Calculated properties

With transition-state theory on rev-vdW-DF2 with r²SCAN+rVV10's prefactor, we obtain for an isolated Ir atom on F–Si(111) with one F bonded to every outermost Si atom (remark: the same calculation in r2SCAN+rVV10 missed its lab check on barriers; it lies within the top layers, so is no ordinary adatom; an idealized termination) a per-path rate constant for hopping in the lowest-barrier direction at 25 °C of 3.4e-20 s⁻¹, a per-path rate constant for hopping in the lowest-barrier direction at 100 °C of 8e-14 s⁻¹, a per-path rate constant for hopping in the lowest-barrier direction at 250 °C of 1.5e-06 s⁻¹ and a per-path rate constant for hopping in the lowest-barrier direction at 400 °C of 0.016 s⁻¹.

Calculations on the reaction O-H* + Mo(PhEt)2 → O-Mo(PhEt)(PhEt·H)* (Mo(PhEt)2 = bis(ethylbenzene)molybdenum) at a full inhibitor layer of ethanol (bound by EtOH + OH* → C2H5O* + H2O; 5.4 per nm²) on OH-terminated amorphous Al2O3 (7.2 OH nm⁻²) (1.11 nm² cell, gas at 10 Pa) with transition-state theory on HSE06-D3(BJ)//r²SCAN+rVV10 (remark: not checked against measurements; a spectator ligand has slipped on or left its metal; crowded by its periodic images; from a constrained structure, not a true saddle; one patch of a glass that a learned potential made; the slab has a lower form; with estimated vibrations) yield a log10 of the forward rate constant from the adsorbed state (s⁻¹) at 250 °C of -21.9.

Calculations on a Zn atom (neighbours O at 1.97, 2.03, 2.06 and 2.16 Å; H at 1.71 Å; nearest metal In at 2.99 Å; 1.71 Å from the defect) at interstitial H (charge -1; as H on metal; nearest metals Zn at 1.7 Å, In at 1.8 Å, Zn at 2.9 Å, In at 3.2 Å and Ga at 3.3 Å) in amorphous InGaZnO4 with a low mass density of 4.75 g cm⁻³ with r2SCAN (remark: not checked against measurements; a learned potential made the glass; usually not the lowest form at this charge; without the cell's charged background, about 0.2 eV higher per unit of positive charge; with the core hole its sign may differ) yield a Zn 1s BE shift (initial state only) vs. mean Zn BE of the defect-free film of 0.18 eV and an initial-state Zn 1s core-level shift (CLS) from the same atom's binding energy in the pristine structure of 0.38 eV.

Calculations on the Σ25 (430)[001] symmetric tilt grain boundary in fluorite CoSi2 with r2SCAN (remark: not checked against measurements; may include another fault beside the boundary; a lower structure may exist; may depend on the cell's size) yield a work of separation into two free surfaces of 3.01 J/m2.

With PBEsol ΔSCF on r²SCAN+rVV10 geometries, we obtain for a C atom (bonded to H and 2 C, and to Ni of the surface; one of 2 alike) of intact adsorbed pyridine on clean NiSi(010) surface (indexed in Pnma with b as the shortest axis) (coverage 0.89 per nm²) (remark: not checked against measurements; the thin slab distorts; the surface is metastable, as it has a lower form) a core-level C 1s binding-energy shift (relative to C bonded to H and 2 C in gaseous pyridine, 1.39 and 1.39 Å from its heavy neighbours, after adding the adsorbate-free surface's work function) of -1.75 eV.

Calculations on a vacancy of Si next to a vacancy of Si in 4H-SiC (space group P63mc) (on the quasi-cubic site of Si and the quasi-cubic site of Si, net spin 3 μB at charge -1 and 4 μB at charge -2) with HSE06 (remark: the same atoms are lower as another defect; the spin is unsure; the pair isn't bound at some charges; such energies were too low in their lab check) yield a vertical electron photoionization energy of the defect in charge state -2 of 1.50 eV and a vertical emission energy for recombination of a valence band hole with the defect in charge state -2 of 1.64 eV.

With r²SCAN molecular dynamics, we obtain for one impact of a neutral 15 eV Ar atom on rearranged form of amorphous SiO2 with F (incident along the normal, aimed at a point 0.1 Å from the highest Si atom, on a line that passes 0.89 Å from F 0.8 Å above the top and 0.10 Å from Si 0.4 Å below the top, slab at 0 K, depths below the host's highest atom, negative above it) (remark: the total energy wasn't well conserved; one trajectory, not a mean; a learned potential made the glass) an E_kin of the slab at 1.3 fs of 0.00 eV, an E_kin of the slab at 8.9 fs of 0.00 eV, an E_kin of the slab at 16.7 fs of 0.08 eV, an E_kin of the slab at 25.5 fs of 2.75 eV, an E_kin of the slab at 39.3 fs of 6.77 eV and an E_kin of the slab at 65.9 fs of 4.17 eV.

With optB88-vdW//rev-vdW-DF2, we obtain for the reaction cyclo[CH(SiCl2)CHCHCHCH]* → (Cp)* + SiCl2* on Si-terminated TiSi(210) (axes b < c < a) (remark: not checked against measurements) an energy change of the surface reaction, each species adsorbed on its own of -0.26 eV.

With rev-vdW-DF2, we obtain for the surface step Ti(NH3)(ads) → Ti(ads) + NH3(ads) on TiN(100) with mixed N/Ti termination a transition-state Ti–N bond length for the bond being broken of 2.80 angstrom, a ν‡ (magnitude of the imaginary frequency, fixed slab) of 79 cm-1, a net adsorbate charge at the transition state from Bader analysis of 0.39 e and a ZPE(TS) − ZPE(reactant state) of -0.02 eV.

With RPBE-D3//r²SCAN+rVV10, we obtain for GeH4 adsorbed on amorphous Si3N4 with 4.3 NH2 and 4.3 NH per nm² (coverage 0.86 per nm², intact) (remark: not checked against measurements; one small patch, and a learned potential made the glass; the surface is metastable, as it has a lower form) an adsorption energy E_ads (negative = exothermic) of -0.36 eV.

With optB88-vdW//rev-vdW-DF2, we obtain for the elementary step MoF5* + * → MoF4* + F* on tetragonal MoSi2(112) with Si termination (remark: this method puts whole depositions too far uphill) an energy change of the surface reaction, each species adsorbed on its own of -0.94 eV.

With rev-vdW-DF2, we obtain for the reaction SiH2I2* → SiHI2* + H* on Ru/Si-terminated CsCl-type RuSi(110) (remark: this method missed its lab check; the barrier may be too low, as DFT didn't follow the whole path; it probably has a faster way to split; the saddle is mainly another motion than the bond's breaking) a forward activation barrier from the adsorbed reactant of 0.24 eV and an ETS − E(gas-phase reactant) of -1.64 eV.

Calculations on the 180° domain wall on (100) in polar orthorhombic (Pca21) HfO2 (with the tetragonal pattern kept and the polar layers shifted by half a cell, strained across the polar axis by 0% along a and +1.5% along b) with LDA on r²SCAN+rVV10 geometries (remark: not checked against measurements) yield an EDW of 487.6 mJ/m² and a DW motion barrier for a uniform one-step displacement of the whole wall, O confined to its cation tetrahedron of 21.6 mJ/m².

Calculations on the reaction CH3CH2I* → CH2CH2I* + H* on Ru(0001) precovered with 1.9 (EtCp) per nm² (1.59 nm² cell) with optB88-vdW//rev-vdW-DF2 (remark: the same calculation in rev-vdW-DF2 missed its lab check on clean surfaces' barriers; the saddle is mainly another motion than the bond's breaking; a reactant or product has no intact minimum; the clean surface's cell may differ in width; the clean surface's value is doubtful; further bonds break past the saddle) yield a ΔΔE_TS (covered − clean, each vs. gas phase) of 0.07 eV.

Calculations on the surface reaction NiO(CH2CHCH2)_ads → NiO_ads + CH2CHCH2_ads over Ni(111) with harmonic transition-state theory on RPBE//rev-vdW-DF2 yield a log10 kf(200 °C) in s⁻¹ of 4.9, a log10 kf(300 °C) in s⁻¹ of 6.4, a log10 kf(400 °C) in s⁻¹ of 7.4 and a log10 kb (s⁻¹ per site, unit coverages) at 300 °C of 11.4.

Calculations on an H-occupied O vacancy in amorphous In-Zn oxide with In:Zn = 1:1 (mean over 5 sites with 1 In + 3 Zn around the site) with HSE06 (remark: a learned potential made the glass; not checked against measurements; in r2SCAN it would probably ionise first at some sites) yield a minimum one-step migration barrier of H from a metal cation to a lattice oxygen, giving OH, in the +1 charge state of 1.22 eV.

With transition-state theory on optB88-vdW//r²SCAN+rVV10, we obtain for the reaction Ru(EtCp)2 → C14H17Ru* + H* (by C-H scission; Ru(EtCp)2 = bis(ethylcyclopentadienyl)ruthenium) at a full inhibitor layer of acetylacetone (enol) (bound by Hacac → C5H7O2* + ½ H2; 2.7 per nm²), less one molecule per cell, on bare tungsten(110) (1.48 nm² cell, gas at 10 Pa) (remark: not checked against measurements; a spectator ligand has slipped on or left its metal; with estimated vibrations) an Ea(from adsorbed state, 250 °C) in the Arrhenius rate law of 0.59 eV, a log10 of the forward rate constant from the adsorbed state (s⁻¹) at 250 °C of 7.4, a log10 of the backward rate constant (s⁻¹) at 250 °C of 5.1 and a base-10 logarithm of the reactive sticking coefficient, 250 °C of 0.0.

Calculations on the reaction O-H* + HfCl4 → O-HfCl3* + HCl (first ligand exchange) on GaN(0001), with OH on three in four of the top Ga atoms and H2O on the rest (1.05 nm² cell) with transition-state theory on r²SCAN+rVV10 (remark: this method missed its lab check on barriers; other bonds change too; the polar slab has an unscreened field) yield a log10 of the surface reaction rate constant in s⁻¹, starting from the adsorbed state, at 100 °C of -1.9, a log10 of the surface reaction rate constant in s⁻¹, starting from the adsorbed state, at 200 °C of 1.1, a log10 of the surface reaction rate constant in s⁻¹, starting from the adsorbed state, at 300 °C of 3.1 and a log10 of the surface reaction rate constant in s⁻¹, starting from the adsorbed state, at 400 °C of 4.5.

Calculations on the oxo-transfer reaction RhCl(CO)2 + N2O → RhOCl(CO)2 + N2 in the gas phase with ωB97X-D3(BJ) yield a transition-state entropy at 298 K and 1 bar (relative to the separated reactants, triplet path) of -143.3 J/(mol K) and a zero-point contribution to the transition-state enthalpy (relative to the separated reactants, triplet path) of -4.9 kJ/mol.

Calculations on a freestanding 0.66-nm-diameter nanowire oriented along the [110] direction of niobium phosphide (space group I41md, #109) (10 atoms per repeat, as Nb5P5, 300 K, current along the wire) with r2SCAN (remark: not checked against measurements; partly reconstructed from the ideal cut) yield a Sharvin conductance at a Fermi-level offset of -0.2 eV of 3.98 G₀, a Sharvin conductance at a Fermi-level offset of -0.1 eV of 3.97 G₀, a Sharvin conductance at a Fermi-level offset of +0.1 eV of 3.28 G₀ and a Sharvin conductance at a Fermi-level offset of +0.2 eV of 1.97 G₀.

With r²SCAN+rVV10, we obtain for the band of the rock of CH3 bonded to Si (mixed with the rock of NH2 bonded to Al; the 2nd highest in wavenumber of 3 such; 2 modes per cell) at the reacting site after the step N-H* + SiMe3(NMe2) → N-SiMe3* + HNMe2 on AlN(10-10), with one NH2 on each top Al and one H on each top N (0.9 nm² cell) (remark: not checked against measurements; the product may have lower forms) an infrared intensity per cell for polarization perpendicular to the surface of 5.3 km/mol.

Calculations on substitutional Cl on the O site in amorphous In-Ga-O (In:Ga = 2:1) (at an O site originally bonded to Ga at 1.85 Å, In at 2.17 Å, In at 2.18 Å, Ga at 2.23 Å, Fermi level at the conduction band minimum, against ½Cl2 and ½O2) with DD-PBE0 (remark: a learned potential made the glass; not checked against measurements; one site in one model) yield a formation energy in charge state +1 of 2.26 eV and a formation energy in charge state -1 of 3.36 eV.

With harmonic transition-state theory on rev-vdW-DF2, we obtain for the reaction Ir(acac)(CO)2* + O* → Ir(CH3C(O)CC(CH3)O)(CO)2* + OH* on Ir(111) precovered with 5.0 O per nm² (1.61 nm² cell, acac: acetylacetonate) (remark: this method missed its lab check on clean surfaces' barriers; may be too fast, as any rise to the separated fragments isn't counted) a log10 of the forward rate constant in s⁻¹ at 200 °C, per site at unit coverages of -5.4, a log10 of the forward rate constant in s⁻¹ at 300 °C, per site at unit coverages of -2.4 and a log10 of the forward rate constant in s⁻¹ at 400 °C, per site at unit coverages of -0.3.

Calculations on the reaction SiFClBrI(g) + e⁻ → SiFClBr⁺(g) + I⁻(g) + e⁻ with ωB97M-V//ωB97X-D3(BJ) (remark: not checked against measurements) yield an Eth (thermochemical, 0 K) of 8.14 eV.